free-standing defect-free h-BN monolayer with one Au adatom, at 4% biaxial tensile strain | HSE06+rVV10 on r2SCAN+rVV10 geometries (remark: the same calculation in r2SCAN+rVV10 missed its lab check) | maximum binding energy over all sites, relative to the free atom (positive = bound) 0.39 eV | ETS (through-sheet penetration, free atom = 0) 6.79 eV
one Ir atom on free-standing monolayer 1H-WS2 with a vacancy of one W and all its six S neighbours | HSE06+rVV10 on r2SCAN+rVV10 geometries (remark: the same calculation in r2SCAN+rVV10 missed its lab check; the empty opening is metastable) | maximum binding energy over all sites, relative to the free atom (positive = bound) 8.60 eV | ΔE at the most stable site, relative to an adatom on the defect-free sheet -5.92 eV
single Mn atom on free-standing graphene with an O-doped divacancy (4 rim C atoms replaced by O) | rev-vdW-DF2 on r2SCAN+rVV10 geometries (remark: the same calculation in r2SCAN+rVV10 missed its lab check) | maximum binding energy over all sites, relative to the free atom (positive = bound) 0.89 eV | ETS (through-sheet penetration, free atom = 0) -0.19 eV | ΔE at the most stable site, relative to an adatom on the defect-free sheet -0.69 eV | energy of the penetration transition state referenced to the adatom on the pristine sheet 0.01 eV
one Au atom on free-standing monolayer 1H-WS2 with two S vacancies, one in each face and as close as they can be | RPBE on r2SCAN+rVV10 geometries (remark: the same calculation in r2SCAN+rVV10 missed its lab check) | maximum binding energy over all sites, relative to the free atom (positive = bound) 1.52 eV | ETS (through-sheet penetration, free atom = 0) 3.02 eV | ΔE at the most stable site, relative to an adatom on the defect-free sheet -1.27 eV | energy of the penetration transition state referenced to the adatom on the pristine sheet 3.27 eV
one Cu atom on free-standing monolayer 1H-WS2 with one W vacancy | HSE06+rVV10 on r2SCAN+rVV10 geometries (remark: the same calculation in r2SCAN+rVV10 missed its lab check) | maximum binding energy over all sites, relative to the free atom (positive = bound) 4.92 eV | ETS (through-sheet penetration, free atom = 0) -4.85 eV | ΔE at the most stable site, relative to an adatom on the defect-free sheet -3.96 eV | energy of the penetration transition state referenced to the adatom on the pristine sheet -3.89 eV
one Br atom on free-standing monolayer h-BN with a four-atom hole (one N and its three neighbours) whose 6 rim atoms are replaced by O | RPBE-D3(0) on r2SCAN+rVV10 geometries (remark: barely checked against measurements; a site away from the opening is lower) | E_ads at the preferred site (vs. isolated atom, > 0 if bound) 0.28 eV | energy relative to ½ Br2 (at its deepest site) 0.84 eV | energy relative to an adatom on the pristine sheet (at its deepest site) 0.20 eV
one Ag atom on free-standing monolayer 1H-MoS2 with a vacancy of one Mo and all its six S neighbours | HSE06+rVV10 on r2SCAN+rVV10 geometries (remark: the same calculation in r2SCAN+rVV10 missed its lab check; the empty opening is metastable) | maximum binding energy over all sites, relative to the free atom (positive = bound) 4.43 eV | ΔE at the most stable site, relative to an adatom on the defect-free sheet -3.71 eV
one Pb atom on free-standing monolayer 1T-ZrS2 with two S vacancies, one in each face and as close as they can be | r2SCAN+rVV10 (remark: this method missed its lab check; the empty opening is metastable) | maximum binding energy over all sites, relative to the free atom (positive = bound) 2.79 eV | most favourable site energy per Pb atom relative to bulk Pb 0.32 eV | ΔE at the most stable site, relative to an adatom on the defect-free sheet -0.46 eV
lone lithium adatom on suspended monolayer 1H-WSe2 with a tungsten monovacancy | RPBE on r2SCAN+rVV10 geometries (remark: the same calculation in r2SCAN+rVV10 missed its lab check) | maximum binding energy over all sites, relative to the free atom (positive = bound) 3.56 eV | ETS (through-sheet penetration, free atom = 0) -2.57 eV | ΔE at the most stable site, relative to an adatom on the defect-free sheet -2.88 eV | energy of the penetration transition state referenced to the adatom on the pristine sheet -1.89 eV
Cu [Fm-3m], P–P solute pair (both atoms on Cu lattice sites), 108-site cell, d_pair = 4.42 Å, site-to-site distance 4.37 Å, 2 host neighbors in common | PBEsol on rescaled r2SCAN geometries (remark: the same calculation in r2SCAN missed its lab check on indium's pairs in Cu and Ag) | Eb (positive if bound) -0.040 eV
individual Al atom on a free-standing 1H-MoTe2 monolayer in which O occupies one Te site of the upper Te plane | rev-vdW-DF2 on r2SCAN+rVV10 geometries (remark: the same calculation in r2SCAN+rVV10 missed its lab check) | maximum binding energy over all sites, relative to the free atom (positive = bound) 2.51 eV | ETS (through-sheet penetration, free atom = 0) 0.07 eV | ΔE at the most stable site, relative to an adatom on the defect-free sheet -1.19 eV | energy of the penetration transition state referenced to the adatom on the pristine sheet 1.40 eV
isolated H atom on a suspended pristine bilayer of hexagonal SiO2 | rev-vdW-DF2 on r2SCAN+rVV10 geometries (remark: barely checked against measurements) | E_ads at the preferred site (vs. isolated atom, > 0 if bound) 0.16 eV | energy relative to ½ H2 (at its deepest site) 2.26 eV
one Ag atom on free-standing monolayer h-BN with a single B vacancy, at 4% biaxial tension | r2SCAN+rVV10 (remark: this method missed its lab check) | maximum binding energy over all sites, relative to the free atom (positive = bound) 4.01 eV | ETS (through-sheet penetration, free atom = 0) -2.81 eV | most favourable site energy per Ag atom relative to bulk Ag -0.84 eV | energy at the through-sheet saddle point with respect to bulk silver 0.36 eV | ΔE at the most stable site, relative to an adatom on the defect-free sheet -3.69 eV | energy of the penetration transition state referenced to the adatom on the pristine sheet -2.49 eV
Na adatom on free-standing graphene with a F-passivated six-atom pore (one ring missing), one F on each of the 6 rim atoms | r2SCAN+rVV10 (remark: this method missed its lab check) | maximum binding energy over all sites, relative to the free atom (positive = bound) 1.72 eV | ETS (through-sheet penetration, free atom = 0) -1.46 eV | most favourable site energy per Na atom relative to bulk Na -0.58 eV | energy at the through-sheet saddle point with respect to bulk sodium -0.33 eV | ΔE at the most stable site, relative to an adatom on the defect-free sheet -0.79 eV | energy of the penetration transition state referenced to the adatom on the pristine sheet -0.54 eV
Ni adatom on a free-standing 1H-WSe2 monolayer with a nearest-neighbour Se divacancy in the top layer | r2SCAN+rVV10 (remark: this method missed its lab check) | maximum binding energy over all sites, relative to the free atom (positive = bound) 4.41 eV | ETS (through-sheet penetration, free atom = 0) -1.41 eV | most favourable site energy per Ni atom relative to bulk Ni 0.43 eV | energy at the through-sheet saddle point with respect to bulk nickel 3.44 eV | ΔE at the most stable site, relative to an adatom on the defect-free sheet -1.82 eV | energy of the penetration transition state referenced to the adatom on the pristine sheet 1.19 eV
one Na atom on free-standing monolayer h-BN with an isolated B vacancy, rim-substituted by 3 O atoms | rev-vdW-DF2 on r2SCAN+rVV10 geometries (remark: the same calculation in r2SCAN+rVV10 missed its lab check) | maximum binding energy over all sites, relative to the free atom (positive = bound) 0.41 eV | ETS (through-sheet penetration, free atom = 0) 3.00 eV | ΔE at the most stable site, relative to an adatom on the defect-free sheet -0.26 eV | energy of the penetration transition state referenced to the adatom on the pristine sheet 3.15 eV